{"compound": "monoclinic BaSeO3(010) surface", "space_group": "P21/m, no. 11", "system": "5.6 Å thick layer", "method": "DFT (PBEsol)", "VBM depth below vacuum [eV]": 6.26}
{"compound": "LaYO3", "space_group": "P21/m", "system": "(010) surface, 5.6 Å film", "method": "vdW-DF-C09", "surface energy per unit area [J/m^2]": 1.56}
{"compound": "trigonal YAlN2", "space_group": "P3m1, no. 156", "system": "carbon dopant on a nitrogen site (CN) (site 6 of 6), x_C = 5.56%", "method": "DFT (PBEsol)", "unit cell dimension a [Å]": 3.203, "lattice parameter c [Å]": 15.36, "average nearest-neighbor distance at the 6-coordinate dopant site [Å]": 2.211, "change in cell volume per atom [%]": 0.689}
{"compound": "Ag", "system": "thin film exposing the (111) face, ~7 Å thick, outermost Ag replaced by Fe", "method": "DFT (PBE)", "calculated band-gap energy [eV]": 0.00}
{"compound": "hexagonal Ti2AlN", "space_group": "P63/mmc, no. 194", "system": "neutral interstitial oxygen atom (O_i), 32-atom simulation cell, with respect to the elemental phases", "method": "DFT (PBE)", "remark": "doubtful: it includes the strain energy of another functional's geometry", "formation enthalpy [eV]": -2.84}
{"compound": "chalcopyrite AgAlTe2(110) surface", "system": "13.2 Å thick layer", "method": "DFT-LDA", "surface energy per unit area [J/m^2]": 0.41}
{"compound": "InAl2BSb4", "space_group": "R3m", "system": "Si substituting for B, 1 in 4", "method": "DFT (PBEsol)", "remark": "doubtful: it includes the strain energy of another functional's geometry", "energy of substitution [eV]": -1.38}
{"compound": "trigonal ordered Hg0.5Zn0.5S(11-20) surface", "space_group": "P3m1, no. 156", "system": "5.9 Å thick layer", "method": "HSE06@PBE", "calculated band-gap energy [eV]": 2.79}
{"compound": "hexagonal NaLiO", "space_group": "P63/mmc, no. 194", "system": "neutral vacancy on the sodium sublattice (VNa), 24-site supercell", "method": "DFT (PBE)", "net spin magnetic moment per cell [Bohr magnetons]": 1, "largest atomic spin magnetic moment [Bohr magnetons]": 0.184}
{"compound": "rhombohedral ordered GaP0.5As0.5", "space_group": "R3m, no. 160", "system": "neutral gallium-on-phosphorus antisite defect (GaP) (site 2 of 2), 32-site supercell", "method": "DFT-LDA", "net spin magnetic moment per cell [Bohr magnetons]": 0.000, "largest atomic spin magnetic moment [Bohr magnetons]": 0.000}
{"compound": "ScSbSe2Te", "space_group": "R3m", "system": "sheet, 1 layer", "method": "HSE06 hybrid DFT", "remark": "doubtful", "conduction band minimum below the vacuum level [eV]": 3.92}
{"compound": "monoclinic Ta2MoReS8", "space_group": "Cm, no. 8", "method": "r2SCAN+rVV10", "calculated band-gap energy [eV]": 0.00}